DFT results

Formula; Symmetry; System; Theory; Remark; Result; experimental value
Pb2MgSe3; P-3m1; -; r²SCAN+rVV10; -; magnetic moment 0.00 μB/atom; -
CaLuSi2; P21/m; -; r2SCAN; -; magnetic moment 0.00 μB/atom; -
Nb2Si; Fddd; -; r2SCAN; -; "shear modulus 117 GPa; Young's modulus 294 GPa"; -
MgNb3C3; I4132; -; r2SCAN; -; formation energy -0.31 eV/atom; -
Al2(SeO4)3; P213; -; r2SCAN; -; "density 3.41 g/cm³; energy above competing phases 30 meV/atom; cohesive energy 4.24 eV/atom"; Al2(SeO4)3 (rhombohedral, R-3): density 3.62 g/cm³ (powder, X-ray density)
Ta3W8N18; Amm2; -; PBEsol; -; "density 12.19 g/cm³; energy above competing phases 21 meV/atom; states at Fermi level 0.23 per eV per atom"; -
(100) KBa2Au4 surface; I-42d; -; r2SCAN; -; work function 2.45 eV; -
Tb2Fe2NiSi5; Ibam; -; r2SCAN; -; bulk modulus 133 GPa; -
SrCa2Ru2O7; Cmc21; -; r²SCAN+rVV10; -; bulk modulus 170 GPa; -
(101) KNaLa2V2O8 surface; P4mm; -; r2SCAN; -; surface energy 0.99 J/m2; -
Cu3In(BO3)2; R-3; (0001) surface; r2SCAN; -; surface energy 0.82 J/m2; -
KTlLa4O4Te3; P4/mmm; -; r2SCAN; -; formation energy -2.68 eV/atom; -
(001) TaAgAl surface; P2/m; -; r2SCAN; -; surface energy 0.88 J/m2; -
Ce3Co11B4; P6/mmm; -; r2SCAN; the magnetic order is undecided; "largest atomic moment 1.92 μB; magnetisation 0.40 T; size of the spin polarisation at Fermi level 51 %"; saturation moment per atom 0.271 μB (20 K, neutron diffraction)
V16Mo16O87Te; Cm; -; r²SCAN+rVV10; -; formation energy -2.17 eV/atom; -
Sr2MoO5; P1; -; HSE06; -; computed band gap 3.50 eV; -
YTi27V26C54; P-3m1; -; r2SCAN; -; formation energy -0.74 eV/atom; -
SrAl2S4 (strontium thioaluminate); Fddd; -; r2SCAN; -; formation energy -1.71 eV/atom; -
(201) Y4Hf6Ga2N5 surface; C2/m; -; PBEsol; -; work function 3.60 eV; -
Sr16Ge3As2Te7; P1; -; r²SCAN+rVV10; -; Young's modulus 54 GPa; -
ZnB2O4 (zinc metaborate); R-3; -; HSE06; -; formation energy -2.19 eV/atom; -
NaBiTeS; P4/nmm; -; r²SCAN+rVV10; -; magnetic moment 0.00 μB/atom; -
RhPdAuIn2; Cmmm; -; r2SCAN; -; "shear modulus 32 GPa; Young's modulus 91 GPa"; -
Zn5BeGa2Al10O24; C2; -; a search for surface states (r²SCAN); may differ on a face or cut of like energy; "computed part of the gap that surface states fill 0.57 eV; computed reach of filled surface states into the gap 0.43 eV; computed reach of empty surface states into the gap 0.13 eV"; -
(001) La4O5Te surface; I-4m2; -; r2SCAN; -; ionization potential 6.12 eV; -
KNb5O8; C2/m; -; r2SCAN; -; volume 13.0 Å³/atom; -
(010) Ba4Y2Cu5FeO14 surface; Cmmm; -; r2SCAN; -; surface energy 0.83 J/m2; -
Hf2OsSi2; P4/mbm; -; r2SCAN; -; bulk modulus 201 GPa; -
(102) YbTi8O6 surface; P2/m; -; r2SCAN; -; work function 3.55 eV; -
CuZnSc2GaO6; P21/m; -; r2SCAN; -; volume 11.9 Å³/atom; -
Li2PrGe2; I4/mmm; (001) surface; RPBE; on (001), next to Ge, Li and Pr; "barrier to splitting gaseous N2 in RPBE 1.26 eV; barrier to splitting adsorbed N2 in RPBE 1.61 eV; transition-state energy for splitting N2 in RPBE 1.26 eV; energy of N2's fragments side by side in RPBE -0.51 eV"; -
Ta3Ni4Si2; Cmcm; -; r2SCAN; -; "shear modulus 142 GPa; Young's modulus 357 GPa"; -